Calculated properties

Formula & Space group & Case & Method & Result \\
\hline
PuIn3 & Pm-3m & (111) surface & RPBE & H adsorption energy (RPBE) 0.06 eV \\
LaNi2SbAs & P4/nmm & (100) surface & RPBE & H adsorption energy (RPBE) -0.468 eV; RPBE E$_{ad}$(CO) -1.51 eV; ΔE(*H) − ΔE(*CO) (GGA-RPBE) 1.04 eV \\